Simulation summary

GFN1-xTB (tight binding) run on orthorhombic CGe3 [Imm2] finished: bulk modulus = 98 GPa
PBEsol run on monoclinic AuBr2ClK3Rb [Pm] finished: bulk modulus = 15 GPa